Computed values

At the RPBE//r2SCAN+rVV10 level, a full inhibitor layer of CF3COOH (bound by CF3COOH → C2O2F3* + ½ H2) on pristine Cu(111) (1.48 nm² cell, 6.1 molecules per nm²) (remark: r2SCAN+rVV10 missed its lab check on layers' densities and losses) shows an average energy change of the reaction per molecule of 0.56 eV and a reaction energy of putting back the most weakly held molecule of 1.10 eV.
At the HSE06-D3(BJ)//r2SCAN+rVV10 level, the etch reaction MgO(s) + 2 CH3COOH(g) → Mg(CH3COO)2(g) + H2O(g) of MgO bulk phase in Fm-3m (remark: only r2SCAN+rVV10 has a lab check's verdict) shows an overall ΔE per removed atom of 1.22 eV.